Calculated properties

1. RbO4Cl (P42/nmc): PBE0@PBE calculated electronic band gap 8.40 eV